Calculated properties

1. N_O in amorphous In-Ga-Zn-O (In:Ga:Zn = 1:2:1), site mean, E_F set to the CBM, μ values = ½E(N2) and ½E(O2): r²SCAN (remark: a learned potential made the glass; not checked against measurements, and a related check on crystals missed) formation energy (charge +1) 5.42 eV, formation energy (charge -1) 3.89 eV
2. O_i in a melt-quenched a-InGaZnO4 model, dT/dt = -270 K/ps during the quench, at a site where it rests at charge 0 as a peroxide ion, with O bonded to Zn at 2.00 Å, In at 2.09 Å, and O bonded to In at 2.12 Å, Zn at 2.27 Å, Zn at 2.32 Å, Fermi level at the conduction band minimum, against ½O2: r²SCAN (remark: a learned potential made the glass; not checked against measurements, and a related check on crystals missed; a single hole may be bound too weakly; one site in one model; includes a lasting rearrangement of the glass) formation energy (charge -1) -0.91 eV